Calculated properties

compound; functional; remark; result
melt-quenched amorphous GeSiTe (atomic ratio Ge:Si:Te = 32:33:35); DFT (r2SCAN); a learned potential made the glass; static dielectric constant ε_0 18.5
amorphous Al41Ti26Hf23Mg10 oxide; r²SCAN with HSE06's shift; a learned potential made the glass; "calculated E_Tauc 4.37 eV; index of refraction at 633 nm 2.000"
amorphous Fe55B25Zr20; DFT (r2SCAN); a learned potential made the glass; "volumetric mass density 6.985 g/cm^3; mean coordination number (MCN) 11.6; mean bond distance 2.569 Å; energy of formation ΔE_f -0.0920 eV per atom"
melt-quenched amorphous GeSbTe (atomic ratio Ge:Sb:Te = 36:27:37); r²SCAN+rVV10; a learned potential made the glass; "volumetric mass density 5.668 g/cm^3; tensile modulus 31.2 GPa; mean coordination number (MCN) 3.12; mean bond distance 2.728 Å; energy of formation ΔE_f 0.0871 eV per atom"
melt-quenched amorphous SnGeAsTe (atomic ratio Sn:Ge:As:Te = 14:32:11:43); r²SCAN with HSE06's shift; a learned potential made the glass; index of refraction at 1550 nm 4.751
melt-quenched amorphous Ti–Al–Nb–O (17.1 at.% Ti, 9.1 at.% Al, 7.4 at.% Nb and 66.4 at.% O); DFT (r2SCAN); a learned potential made the glass; static dielectric constant ε_0 21.8
melt-quenched amorphous Si–Al–O–N (37.7 at.% Si, 2.4 at.% Al, 21.6 at.% O and 38.3 at.% N); r²SCAN+rVV10; a learned potential made the glass; "volumetric mass density 2.888 g/cm^3; tensile modulus 198 GPa; mean number of nearest neighbours around a cation 4.02; mean bond distance 1.716 Å; energy of formation ΔE_f -1.66 eV per atom"
melt-quenched amorphous Hf–Al–O–N (34.7 at.% Hf, 3.9 at.% Al, 33.8 at.% O and 27.6 at.% N); r²SCAN+rVV10; a learned potential made the glass; "volumetric mass density 9.443 g/cm^3; tensile modulus 162 GPa; mean number of nearest neighbours around a cation 5.73; mean bond distance 2.111 Å; energy of formation ΔE_f -2.73 eV per atom"
amorphous Ta56Hf44 oxide; r²SCAN+rVV10; a learned potential made the glass; "volumetric mass density 8.392 g/cm^3; tensile modulus 119 GPa; mean number of nearest neighbours around a cation 6.03; mean bond distance 2.034 Å; energy of formation ΔE_f -3.31 eV per atom"
melt-quenched amorphous Si–Y–Al–O (23 at.% Si, 8.5 at.% Y, 3.9 at.% Al and 64.6 at.% O); r²SCAN+rVV10; a learned potential made the glass; "volumetric mass density 3.107 g/cm^3; tensile modulus 78.2 GPa; mean number of nearest neighbours around a cation 4.55; mean bond distance 1.869 Å; energy of formation ΔE_f -3.19 eV per atom"
amorphous La85Al9Si6 oxynitride with 18% N; DFT (r2SCAN); a learned potential made the glass; static dielectric constant ε_0 26.0
melt-quenched amorphous Y–Hf–Zr–O (13.9 at.% Y, 11.1 at.% Hf, 10.7 at.% Zr and 64.3 at.% O); r²SCAN+rVV10; a learned potential made the glass; "volumetric mass density 6.686 g/cm^3; tensile modulus 132 GPa; mean number of nearest neighbours around a cation 6.55; mean bond distance 2.204 Å; energy of formation ΔE_f -3.77 eV per atom"
amorphous Zr56Al17Hf17Y10 oxide; r²SCAN with HSE06's shift; a learned potential made the glass; "calculated E_Tauc 5.28 eV; index of refraction at 633 nm 2.092"
melt-quenched amorphous Hf–Zr–Y–O (21.4 at.% Hf, 9.2 at.% Zr, 3.4 at.% Y and 66.1 at.% O); r²SCAN+rVV10; a learned potential made the glass; "volumetric mass density 7.976 g/cm^3; tensile modulus 146 GPa; mean number of nearest neighbours around a cation 6.49; mean bond distance 2.138 Å; energy of formation ΔE_f -3.72 eV per atom"
amorphous Al54B46 oxynitride with 11% N; r²SCAN with HSE06's shift; a learned potential made the glass; "calculated E_Tauc 5.69 eV; index of refraction at 633 nm 1.647"
melt-quenched amorphous Al–Zr–Hf–La–O (24.6 at.% Al, 8.7 at.% Zr, 2.3 at.% Hf, 2.3 at.% La and 62.2 at.% O); DFT (r2SCAN); a learned potential made the glass; static dielectric constant ε_0 13.7